Computed values

When rutile TiO2 with 2 Sr_Ti and 2 V_O per 8-f.u. cell (lowest arrangement found, stress-free, space group P1) is calculated with r2SCAN+rVV10 (remark: not checked against measurements; the rutile cell is probably only metastable; the rutile cell is partly reconstructed; functionals give different forms of the rutile cell), the computed band gap is 3.5 eV.
We ran DFT-LDA on barium-doped Hf0.5Zr0.5O2 in the polar Pca2_1 phase, Ba on 6.25% of cation sites with compensating V_O on 3.12% of O sites ((111) film at +2% biaxial strain, one quasi-random Hf15Zr15Ba2O62 cell) (remark: not checked against measurements; the polar phase is strongly distorted) and found that its computed band gap (counting any defect levels) is 3.7 eV.
We ran r2SCAN meta-GGA on the antipolar Pbca phase of ZrO2 with 12.5% of the cations replaced by Y, another 6.25% by Ti and 3.12% of the O atoms removed for charge compensation (stress-free, one quasi-random Zr26Y4Ti2O62 cell) (remark: not checked against measurements) and found that its computed band gap (counting any defect levels) is 3.2 eV.
We ran r2SCAN+rVV10 on monoclinic (P21/c) Hf0.5Zr0.5O2 with Sn on 18.8% of the cation sites (stress-free, one quasi-random Hf13Zr13Sn6O64 cell) (remark: not checked against measurements) and found that its computed band gap (counting any defect levels) is 3.9 eV.
We ran HSE06 on r2SCAN+rVV10 geometries on HfO2 + 6.25 at.% Sc + 6.25 at.% Nb (cation basis), orthorhombic Pbca, antipolar (stress-free, one quasi-random Hf28Sc2Nb2O64 cell) (remark: not checked against measurements) and found that its computed band gap (counting any defect levels) is 4.7 eV.
When GaN (wurtzite), Zn content 12.5% and Hf content 12.5% of cation sites (stress-free, one quasi-random Ga36Zn6Hf6N48 cell) is calculated with DFT-LDA (remark: the same calculation in HSE06 missed its lab check), the computed band gap (counting any defect levels) is 1.4 eV.
We ran HSE06 hybrid DFT on polar orthorhombic (space group No. 29, Pca2_1) Hf0.5Zr0.5O2 containing Nb on 12.5% of cation sites and compensating cation-site vacancies on 3.12% of cation sites (stress-free, one quasi-random Zr14Hf13Nb4O64 cell) (remark: not checked against measurements) and found that its computed band gap (counting any defect levels) is 4.6 eV.
When a stack of MoS2, WS2 and WS2 (bottom to top) in AbA BcB CaC stacking (sites lettered from the bottom, anions in capitals, strained to a common lattice) is calculated with rev-vdW-DF2 (remark: not checked against measurements), the computed band gap is 1.0 eV.
We ran HSE06 on r2SCAN+rVV10 geometries on P21/c ZrO2 with 6.25% of the cations replaced by Si (clamped to the polar phase's (001) plane at -3% biaxial strain, in its own lowest orientation, one quasi-random Zr30Si2O64 cell) (remark: not checked against measurements) and found that its computed band gap (counting any defect levels) is 5.3 eV.
We ran HSE06 on r2SCAN+rVV10 geometries on the polar Pca2₁ phase of Hf0.5Zr0.5O2 with 6.25 cat.% Ce ((001) film at +3% biaxial strain, one quasi-random Hf15Zr15Ce2O64 cell) (remark: not checked against measurements) and found that its computed band gap (counting any defect levels) is 3.8 eV.
When polar orthorhombic (Pca21) HfO2 with Be on 6.25% of the cation sites and compensating vacancies on 3.12% of the O sites (stress-free, one quasi-random Hf30Be2O62 cell, lowest unconstrained path found for polarization reversal in 32 formula units) is calculated with HSE06 on r2SCAN+rVV10 geometries, the computed band gap (at the transition state) is 6.0 eV.
We ran DFT-LDA on perovskite LaAlO3 ((111) film at 0% biaxial strain, space group Imma) (remark: not checked against measurements) and found that its computed band gap is 3.7 eV.
We ran r2SCAN+rVV10 on the 180-degree domain wall lying in (100) in ferroelectric Pca21 Hf0.5Zr0.5O2 (with the tetragonal pattern reversed and the polar layers in register, cations ordered in planes that alternate along c, at -2% biaxial strain across the polar axis) (remark: not checked against measurements) and found that its computed band gap (of a single domain, on the supercell's k-mesh) is 4.5 eV, its computed band gap (with the walls, on the supercell's k-mesh) is 4.4 eV, its valence band edge relative to a single domain's is 0.12 eV and its conduction band edge relative to a single domain's is -0.04 eV.
When wurtzite-structure GaN with 33.3% of its cation sites occupied by Yb (stress-free, one quasi-random Ga32Yb16N48 cell) is calculated with r2SCAN+rVV10 (remark: the same calculation in HSE06 missed its lab check; 4f levels left out), the computed band gap (counting any defect levels) is 2.4 eV.
We ran HSE06 on r2SCAN+rVV10 geometries on strontium-doped ZrO2 in the polar Pca2_1 phase, Sr on 3.12% of cation sites with compensating V_O on 1.56% of O sites ((111) film at 0% biaxial strain, one quasi-random Zr31SrO63 cell, uniform polarization reversal with oxygen crossing the cation planes, through Pbcm) and found that its computed band gap (at the transition state) is 4.9 eV.
When ZrO2:Sr (tetragonal P42/nmc, 6.25 cat.% Sr, compensating V_O at 3.12% of O sites, dopants sequentially filling adjacent cation planes ⊥ polar-phase c axis) (stress-free, Zr30Sr2O62 cell) is calculated with r2SCAN+rVV10 (remark: not checked against measurements; the tetragonal cell is distorted, and is tetragonal only on average), the computed band gap (counting any defect levels) is 4.2 eV.
When a bilayer van der Waals heterostructure of SnS2 on HfS2 with parallel AbC BcA stacking (sites lettered from the bottom, anions in capitals, strained to a common lattice) is calculated with HSE06 on r2SCAN+rVV10 geometries (remark: not checked against measurements), the computed band gap is 2.0 eV.
We ran DD-PBE0 on r2SCAN+rVV10 geometries on Ba-doped anatase TiO2 with 1 Ba on the Ti sublattice and 2 H at interstitial sites per 8 f.u. (lowest arrangement found, stress-free, space group Cm) (remark: not checked against measurements) and found that its computed band gap is 3.4 eV.
When the 8-formula-unit CaTiO3 perovskite supercell with 1 Sc substituted for Ti and 1 F for O (lowest arrangement found, stress-free, space group P1) is calculated with DD-PBE0 on r2SCAN+rVV10 geometries (remark: not checked against measurements), the computed band gap is 4.0 eV.
When GaN (wurtzite), Ca content 16.7% and Ta content 8.33% of cation sites (stress-free, one quasi-random Ga36Ca8Ta4N48 cell) is calculated with GGA-PBEsol (remark: the same calculation in HSE06 missed its lab check), the computed band gap (counting any defect levels) is 1.3 eV.
When monoclinic (P21/c) ZrO2 with La on 12.5% of the cation sites, Ce on 6.25% of the cation sites and compensating vacancies on 3.12% of the O sites (stress-free, one quasi-random Zr26La4Ce2O62 cell) is calculated with HSE06 hybrid DFT (remark: not checked against measurements), the computed band gap (counting any defect levels) is 4.0 eV.
When polar orthorhombic (Pca21) HfO2 with La on 3.12% of the cation sites, Gd on 3.12% of the cation sites and compensating vacancies on 1.56% of the O sites (stress-free, one quasi-random Hf30LaGdO63 cell) is calculated with HSE06 hybrid DFT (remark: not checked against measurements; 4f levels left out), the computed band gap (counting any defect levels) is 5.1 eV.
When the polar Pca2₁ phase of HfO2 with 6.25 cat.% Ti ((111) film at 0% biaxial strain, one quasi-random Hf30Ti2O64 cell) is calculated with HSE06 on r2SCAN+rVV10 geometries (remark: not checked against measurements), the computed band gap (counting any defect levels) is 4.7 eV.
We ran DFT-LDA on halite-type Al0.67Sc0.33N with lutetium replacing 8.33% of the host cations (stress-free, one quasi-random Al28Sc16Lu4N48 cell) (remark: the same calculation in HSE06 missed its lab check) and found that its computed band gap (counting any defect levels) is 0.7 eV.
When tetragonal (P42/nmc) ZrO2 with Y on 6.25% of the cation sites and compensating vacancies on 1.56% of the O sites (clamped to the polar phase's (001) plane at 0% biaxial strain, in its own lowest orientation, one quasi-random Zr30Y2O63 cell) is calculated with DFT-LDA (remark: not checked against measurements), the computed band gap (counting any defect levels) is 4.0 eV.
When wurtzite Al0.75Sc0.25N with 12.5% Be on the cation sublattice compensated by V_N on 4.17% of N sites (stress-free, one quasi-random Al30Sc12Be6N46 cell) is calculated with HSE06 on r2SCAN+rVV10 geometries (remark: this method missed its lab check), the computed band gap (counting any defect levels) is 3.3 eV.
When wurtzite ZnO with 4.17% uncompensated vacancies on the oxygen sublattice (stress-free, Zn48O46 cell) is calculated with GGA-PBEsol (remark: the same calculation in HSE06 missed its lab check), the computed band gap (counting any defect levels) is 1.6 eV.
When anatase TiO2 co-doped with 1 Mg on Ti and 2 F on O sites per 8 formula units (lowest arrangement found, stress-free, space group Cm) is calculated with HSE06 on r2SCAN+rVV10 geometries (remark: not checked against measurements), the computed band gap is 3.6 eV.
We ran GGA-PBEsol on AlN, layered hexagonal, buckling suppressed by constraint, Dy dopant on 33.3% of cation sites (stress-free, one quasi-random Al32Dy16N48 cell) (remark: the same calculation in HSE06 missed its lab check; 4f levels left out) and found that its computed band gap (counting any defect levels) is 1.3 eV.
When tetragonal (P42/nmc) HfO2 with In on 3.12% of the cation sites and Nb on 3.12% of the cation sites (stress-free, one quasi-random Hf30InNbO64 cell) is calculated with DFT-LDA (remark: not checked against measurements), the computed band gap (counting any defect levels) is 3.4 eV.
We ran HSE06 on r2SCAN+rVV10 geometries on wurtzite GaN with Gd on 8.33% of the cation sites (stress-free, one quasi-random Ga44Gd4N48 cell, lowest unconstrained path found for polarization reversal in 48 formula units) (remark: 4f levels left out) and found that its computed band gap (at the transition state) is 3.0 eV.
We ran HSE06 hybrid DFT on Hf0.5Zr0.5O2 in the monoclinic P21/c phase with cation-site fractions of 6.25% La and 3.12% Ce and a compensating O-site vacancy fraction of 1.56% (stress-free, one quasi-random Zr15Hf14La2CeO63 cell) (remark: not checked against measurements) and found that its computed band gap (counting any defect levels) is 3.8 eV.